{"formula": "Li3Cd", "sg": "Fm-3m, #225", "case": "+0.75% uniaxial strain along [111]", "xc": "DFT-LDA", "strain energy per atom [meV atom⁻¹]": 0.175, "uniaxial stress (+ tensile, − compressive) [GPa]": 0.443}
{"formula": "ordered Mg0.75Zn0.25O", "sg": "C2/m, #12", "case": "+1.5% biaxial strain in the (001) plane", "xc": "DFT (PBE)", "strain energy per atom [meV atom⁻¹]": 3.712, "mean in-plane stress (negative in compression) [GPa]": 4.194}
{"formula": "spinel CoNi2S4", "sg": "Fd-3m", "case": "+1.2% biaxial strain in the (001) plane", "xc": "PET-OMAD-S (machine-learned potential)", "strain energy per atom [meV atom⁻¹]": 4.037, "mean in-plane stress (negative in compression) [GPa]": 3.538}
{"formula": "MoSe2", "case": "sheet, +0.5% uniaxial strain along a shortest lattice vector", "xc": "DFT (PBE)", "strain energy per atom [meV atom⁻¹]": 0.200, "uniaxial stress (tension positive) [N/m]": 0.506}
{"formula": "HfZrVTe6", "sg": "P3m1, #156", "case": "+4.5% uniaxial strain along [1-100]", "xc": "PBE+D3(BJ)", "remark": "doubtful", "strain energy per atom [meV atom⁻¹]": 9.385}
{"formula": "Mg2ZnO3", "sg": "I4/mmm, #139", "case": "+0.75% biaxial strain in the (001) plane", "xc": "SevenNet-0 (machine-learned potential)", "strain energy per atom [meV atom⁻¹]": 0.861, "mean in-plane stress (negative in compression) [GPa]": 1.849}
{"formula": "CdSiCS", "sg": "P3m1, #156", "case": "-0.5% uniaxial strain along [0001]", "xc": "SevenNet-0 (machine-learned potential)", "strain energy per atom [meV atom⁻¹]": 0.307, "uniaxial stress (+ tensile, − compressive) [GPa]": -1.232}
{"formula": "TiO2 (titanium dioxide)", "sg": "P3121, #152", "case": "-0.75% uniaxial strain along [0001]", "xc": "DFT (PBE)", "strain energy per atom [meV atom⁻¹]": 0.167, "uniaxial stress (+ tensile, − compressive) [GPa]": -0.334}
{"formula": "ordered Cd0.5Zn0.5S", "sg": "R3m, #160", "case": "-3% biaxial strain in the (0001) plane", "xc": "optB88-vdW", "strain energy per atom [meV atom⁻¹]": 13.06, "mean in-plane stress (negative in compression) [GPa]": -3.248}
{"formula": "VSe2 (vanadium diselenide)", "sg": "P-3m1, #164", "case": "+4.5% shear strain between [11-20] and [1-100]", "xc": "PBE+D3(BJ)", "remark": "doubtful", "strain energy per atom [meV atom⁻¹]": 6.601}
{"formula": "Ru2CoNiSi8", "sg": "Cm, #8", "case": "-3% uniaxial strain along [001]", "xc": "PET-OMat-S (machine-learned potential)", "strain energy per atom [meV atom⁻¹]": 5.892, "uniaxial stress (+ tensile, − compressive) [GPa]": -4.427}
{"formula": "4H-silicon carbide", "case": "+2.4% biaxial strain in the (0001) plane, other dimensions held", "xc": "DFT (PBE)", "strain energy per atom [meV atom⁻¹]": 20.90, "mean in-plane stress (negative in compression) [GPa]": 12.69}
{"formula": "ZnAl2O4 spinel", "sg": "Fd-3m", "case": "+2.4% biaxial strain in the (001) plane", "xc": "DFT (PBEsol)", "strain energy per atom [meV atom⁻¹]": 8.841, "mean in-plane stress (negative in compression) [GPa]": 6.242}
{"formula": "WGeSiO6", "sg": "P2, #3", "case": "+2% biaxial strain in the (001) plane, other dimensions held", "xc": "DFT (PBE)", "strain energy per atom [meV atom⁻¹]": 6.466, "mean in-plane stress (negative in compression) [GPa]": 3.376}
{"formula": "Si4CGe3", "sg": "Amm2, #38", "case": "-0.8% uniaxial strain along [010]", "xc": "PBE+D3(BJ)", "strain energy per atom [meV atom⁻¹]": 0.588, "uniaxial stress (+ tensile, − compressive) [GPa]": -1.351}
{"formula": "Fe2PtNi", "sg": "Cmmm, #65", "case": "+1.5% biaxial strain in the (010) plane", "xc": "EAM (force field)", "strain energy per atom [meV atom⁻¹]": 1.507, "mean in-plane stress (negative in compression) [GPa]": 1.130}
{"formula": "ordered PbZr0.5Ti0.5O3", "sg": "Pmm2, #25", "case": "-1% biaxial strain in the (100) plane", "xc": "DFT-LDA", "strain energy per atom [meV atom⁻¹]": 1.954, "mean in-plane stress (negative in compression) [GPa]": -2.414}
{"formula": "TlSe-type In0.5Ga0.5Se", "case": "-3% biaxial strain in the (100) plane", "xc": "DFT (PBE)", "strain energy per atom [meV atom⁻¹]": 10.21, "mean in-plane stress (negative in compression) [GPa]": -2.015}
{"formula": "rock-salt LiBr", "sg": "Fm-3m", "case": "+5.4% shear strain between [001] and [110]", "xc": "PET-OMat-S (machine-learned potential)", "strain energy per atom [meV atom⁻¹]": 3.788, "σ_shear [GPa]": 1.075}
{"formula": "Ag2TaNbO6", "sg": "R3", "case": "+0.8% biaxial strain in the (11-20) plane", "xc": "r2SCAN meta-GGA", "strain energy per atom [meV atom⁻¹]": 1.123, "mean in-plane stress (negative in compression) [GPa]": 1.819}
{"formula": "YInAlGaO6", "sg": "R3, #146", "case": "+0.5% biaxial strain in the (0001) plane", "xc": "PET-OMat-S (machine-learned potential)", "strain energy per atom [meV atom⁻¹]": 0.682, "mean in-plane stress (negative in compression) [GPa]": 1.987}
{"formula": "Na2CdSnSe4", "sg": "C2/m, #12", "case": "-2.25% biaxial strain in the (010) plane", "xc": "DFT (PBEsol)", "strain energy per atom [meV atom⁻¹]": 6.491, "mean in-plane stress (negative in compression) [GPa]": -1.922}
{"formula": "ordered In0.4Al0.6P0.4As0.6", "sg": "R3m, #160", "case": "-0.5% biaxial strain in the (11-20) plane", "xc": "GFN1-xTB (tight binding)", "strain energy per atom [meV atom⁻¹]": -1.811, "mean in-plane stress (negative in compression) [GPa]": 0.788}
{"formula": "WMoSe4", "sg": "P-6m2", "case": "+2.4% biaxial strain in the (0001) plane", "xc": "GFN1-xTB (tight binding)", "strain energy per atom [meV atom⁻¹]": 11.94, "mean in-plane stress (negative in compression) [GPa]": 3.944}
{"formula": "AgCuMn2Sb2", "sg": "P-4m2, #115", "case": "-0.75% biaxial strain in the (001) plane", "xc": "MACE-MPA-0 (machine-learned potential)", "strain energy per atom [meV atom⁻¹]": 0.456, "mean in-plane stress (negative in compression) [GPa]": -0.529}
{"formula": "ordered Hf0.25Zr0.25Ti0.5N", "sg": "Cmmm, #65", "case": "+4.5% biaxial strain in the (001) plane, other dimensions held", "xc": "PET-OMAD-S (machine-learned potential)", "strain energy per atom [meV atom⁻¹]": 71.85, "mean in-plane stress (negative in compression) [GPa]": 21.98}
{"formula": "Ba2ZrSnO6", "sg": "P4/mmm, #123", "case": "-2% uniaxial strain along [001]", "xc": "DFT (PBEsol)", "strain energy per atom [meV atom⁻¹]": 5.321, "uniaxial stress (+ tensile, − compressive) [GPa]": -5.870}
{"formula": "tetragonal perovskite strontium zirconate", "case": "-2.4% biaxial strain in the (001) plane", "xc": "rigid-ion Morse (force field)", "strain energy per atom [meV atom⁻¹]": 18.31, "mean in-plane stress (negative in compression) [GPa]": -9.090}
{"formula": "WMo3S3Se5", "sg": "P3m1", "case": "+2.4% biaxial strain in the (0001) plane, other dimensions held", "xc": "PET-OMAD-S+D3(BJ) (machine-learned potential)", "strain energy per atom [meV atom⁻¹]": 16.95, "mean in-plane stress (negative in compression) [GPa]": 6.045}
{"formula": "SrPbZrTiO6", "sg": "P4mm, #99", "case": "-1.5% uniaxial strain along [001]", "xc": "DFT (PBEsol)", "strain energy per atom [meV atom⁻¹]": 1.260, "uniaxial stress (+ tensile, − compressive) [GPa]": -1.954}
{"formula": "β-copper(I) chloride", "case": "+3% biaxial strain in the (0001) plane", "xc": "GFN1-xTB (tight binding)", "strain energy per atom [meV atom⁻¹]": 8.586, "mean in-plane stress (negative in compression) [GPa]": 2.190}
{"formula": "HfAsI", "sg": "P3m1, #156", "case": "+2% biaxial strain in the (0001) plane", "xc": "PET-OMAD-S+D3(BJ) (machine-learned potential)", "strain energy per atom [meV atom⁻¹]": 6.673, "mean in-plane stress (negative in compression) [GPa]": 2.040}